DFT results

AlIn₃ in Pm3̄m / MACE-MPA-0 (machine-learned potential) (remark: doubtful: the cell and its end members may not have kept one structure) / energy of mixing from Al and In in the Fm-3m structure 117.3 meV/atom